## Ti4InAs3 (P63/mmc)
MACE-MPA-0 (machine-learned potential) results
shear modulus (Hill average): 52.39 GPa
Young's modulus (Hill average): 133.4 GPa
elastic constant C11: 158.6 GPa
elastic constant C12: 71.02 GPa
elastic constant C13: 76.82 GPa
elastic constant C33: 121.2 GPa

## Re3PtS4Te4 (R3m)
MACE-MPA-0 (machine-learned potential) results
shear modulus (Hill average): 19.39 GPa
Young's modulus (Hill average): 50.75 GPa
elastic constant C11: 98.12 GPa
elastic constant C12: 43.70 GPa
elastic constant C13: 24.78 GPa
elastic constant C33: 48.45 GPa

## YWN3 (P21/m)
PBEsol results
shear modulus (Hill average): 41.48 GPa
Young's modulus (Hill average): 108.6 GPa
Poisson's ratio (Hill average): 0.309
longitudinal speed of sound in a polycrystal: 4.704 km/s
transverse speed of sound in a polycrystal: 2.472 km/s

## La2CuIrAs2O2 (P-4m2)
MACE-MPA-0 (machine-learned potential) results
shear modulus (Hill average): 32.51 GPa
Young's modulus (Hill average): 87.01 GPa
elastic constant C11: 149.6 GPa
elastic constant C12: 72.64 GPa
elastic constant C13: 71.49 GPa
elastic constant C33: 97.84 GPa

## MgRh4Al3 (Cmmm)
PET-OMAD-S (machine-learned potential) results
shear modulus (Hill average): 97.75 GPa
Young's modulus (Hill average): 247.0 GPa
Poisson's ratio (Hill average): 0.263
longitudinal speed of sound in a polycrystal: 6.166 km/s
transverse speed of sound in a polycrystal: 3.495 km/s
elastic Debye temperature: 487.0 K

## Zr4Ir2Co (R-3m)
PET-OMat-S (machine-learned potential) results
shear modulus (Hill average): 34.81 GPa
Young's modulus (Hill average): 97.03 GPa
elastic constant C11: 198.5 GPa
elastic constant C12: 132.1 GPa
elastic constant C13: 130.5 GPa
elastic constant C33: 186.8 GPa

## AuS (P21/c)
PET-MAD-S 1.6 (machine-learned potential) results
shear modulus (Hill average): 20.85 GPa
Young's modulus (Hill average): 54.31 GPa
Poisson's ratio (Hill average): 0.303
longitudinal speed of sound in a polycrystal: 2.843 km/s
transverse speed of sound in a polycrystal: 1.512 km/s
elastic Debye temperature: 182.8 K

## MgSc2Sn2 (P4/mbm)
SevenNet-l3i5 (machine-learned potential) results
shear modulus (Hill average): 27.37 GPa
Young's modulus (Hill average): 71.19 GPa
elastic constant C11: 88.68 GPa
elastic constant C12: 45.07 GPa
elastic constant C13: 45.27 GPa
elastic constant C33: 86.04 GPa

## Mo2SnSi (R3m)
PET-OMat-S (machine-learned potential) results
shear modulus (Hill average): 57.43 GPa
Young's modulus (Hill average): 154.1 GPa
elastic constant C11: 208.7 GPa
elastic constant C12: 101.0 GPa
elastic constant C13: 157.0 GPa
elastic constant C33: 272.9 GPa

## MnAl2GeO6 (R3)
PBEsol results
shear modulus (Hill average): 103.7 GPa
Young's modulus (Hill average): 267.2 GPa
elastic constant C11: 389.5 GPa
elastic constant C12: 166.5 GPa
elastic constant C13: 113.7 GPa
elastic constant C33: 345.3 GPa

## ReCoGe (P-62m)
PET-OMat-S (machine-learned potential) results
shear modulus (Hill average): 98.40 GPa
Young's modulus (Hill average): 258.3 GPa
elastic constant C11: 370.1 GPa
elastic constant C12: 145.7 GPa
elastic constant C13: 173.5 GPa
elastic constant C33: 342.8 GPa

## SrCa2Sc4O9 (R32)
MACE-MPA-0+D3(BJ) (machine-learned potential) results
shear modulus (Hill average): 59.54 GPa
Young's modulus (Hill average): 155.1 GPa
elastic constant C11: 233.2 GPa
elastic constant C12: 97.83 GPa
elastic constant C13: 57.27 GPa
elastic constant C33: 284.9 GPa

## CaHgPH (P63mc)
SevenNet-l3i5 (machine-learned potential) results
shear modulus (Hill average): 27.95 GPa
Young's modulus (Hill average): 72.74 GPa
elastic constant C11: 107.5 GPa
elastic constant C12: 47.15 GPa
elastic constant C13: 41.90 GPa
elastic constant C33: 79.33 GPa

## lead metastannate (R-3)
PBEsol results
shear modulus (Hill average): 23.60 GPa
Young's modulus (Hill average): 59.11 GPa
elastic constant C11: 154.4 GPa
elastic constant C12: 64.91 GPa
elastic constant C13: 24.66 GPa
elastic constant C33: 18.36 GPa

## perovskite YRuO3
SevenNet-0 (machine-learned potential) results
shear modulus (Hill average): 41.68 GPa
Young's modulus (Hill average): 115.1 GPa
Poisson's ratio (Hill average): 0.381
longitudinal speed of sound in a polycrystal: 5.674 km/s
transverse speed of sound in a polycrystal: 2.490 km/s
elastic Debye temperature: 368.1 K

## Sc3Ir2Hg3 (P-62m)
MACE-MPA-0 (machine-learned potential) results
shear modulus (Hill average): 37.32 GPa
Young's modulus (Hill average): 98.52 GPa
elastic constant C11: 160.3 GPa
elastic constant C12: 80.17 GPa
elastic constant C13: 62.07 GPa
elastic constant C33: 111.8 GPa